Compound & Symmetry & Case & experiment & Theory & Remark & Result \\
\hline
monoclinic Cd$_3$Sn$_2$SeTe$_4$ & Cm & - & - & v2-sregTM & - & harmonic mean of the directional hole effective masses 0.592 m_e \\
triclinic CdCu$_2$GeTe$_4$ & P1 & - & - & MACE-MPA-0 (machine-learned potential) & - & isotropic shear modulus μ (Hill approximation) 11.51 GPa; Hill Young's modulus E$_H$ 31.40 GPa; Γ-point frequency of the computational cell's topmost phonon branch 191.3 cm⁻¹; relative energy E$_{rel}$ (reference: I$\bar{4}$2m ordering) 47.27 meV/atom; polycrystalline Poisson's ratio ν (Hill average) 0.364; polycrystalline longitudinal sound velocity 3.079 km s⁻¹ \\
triclinic SnSiGeO$_6$ & P1 & - & - & rigid-ion Morse (force field) & - & V/N 16.2 A^3/atom \\
monoclinic CdVBr$_4$ & C2/m & magnetic configuration: parallel & - & DSH & - & maximum atom-resolved spin moment 2.725 μB \\
monoclinic RuRb$_4$O$_4$ & C2/m & - & - & TPSS & - & net magnetic moment μ 0.22 Bohr magnetons per atom \\
cubic Cu$_3$AsS$_4$ & P$\bar{4}$3m & - & Cu3AsS4 (enargite, Pmn21): formation enthalpy = -179 kJ/mol (298.15 K) & revTPSS & - & heat of formation 0.10 eV/atom \\
TiIrGe & P-62m & - & - & HSE06 hybrid DFT & - & V/N 15.1 A^3/atom \\
orthorhombic GeClF$_3$ & Cmc2$_1$ & under an applied pressure of 3 GPa & - & DFT-LDA & doubtful & harmonic mean of the directional hole effective masses 2.411 m_e \\
Ge3Si2C & P3m1 & - & - & r2SCAN-L & doubtful: it includes the strain energy of another functional's geometry & heat of formation 0.38 eV/atom \\
orthorhombic SnAg$_2$Se$_3$ & Cmc2$_1$ & (001) plane strained biaxially by -4.5%, remaining dimensions unchanged & - & PET-OMAD-S (machine-learned potential) & - & ΔE vs. the undeformed cell 36.06 meV/atom; ⟨σ$_∥$⟩ (tension positive) -4.697 GPa \\
orthorhombic CuCo$_6$Ti$_5$ & Immm & uniaxial strain ∥ [001]: +1.5% & - & HSE06 hybrid DFT & - & computed band gap 0.00 eV \\
lanthanum zirconium oxide pyrochlore & - & -1.2% equibiaxial strain in (111) & - & DFT (PBEsol) & - & conduction-band effective mass 0.98 m_e \\